Computed values

compound  case  method  remark  ¹⁷O quadrupole coupling constant (C_Q) [MHz]
low-density a-InGaZnO4 (ρ = 4.75 g/cm³)  O atom (bonded to 1 In, 1 Ga and 1 Zn at 1.85 to 2.12 Å), quenched structure 4, no defects  HSE06 on r²SCAN geometries  such values missed their lab check; a learned potential made the glass  6.06